DFT results

AgTeF6 (Fm-3m), (111) biaxial strain, ε∥ = +2.4%, ε⊥ = 0 by hybrid DFT (HSE06) → lowest optical phonon at the zone centre (negative if imaginary) 49.06 cm⁻¹
Au3Pt (C2/m), -1.2% equibiaxial strain in (001) by EAM (force field) → lowest optical phonon at the zone centre (negative if imaginary) 56.62 cm⁻¹
Hg3S2Te (Imm2) by PET-OMAD-S (machine-learned potential) → lowest optical phonon at the zone centre (negative if imaginary) 17.30 cm⁻¹
CaN2Cl2 (C2/m), +1.6% biaxial strain in the (001) plane by r²SCAN+D3(BJ) → lowest optical phonon at the zone centre (negative if imaginary) 37.74 cm⁻¹